First-principles data

ZrTiSi (Pma2), superlattice with 2/2 periodicity
functional: AM05
remark: doubtful: it includes the strain energy of another functional's geometry
formation enthalpy: -0.67 eV/atom

TaAg (Cmme)
functional: SCAN
DOS near E_F (about ±0.4 eV): 0.667 states/eV per atom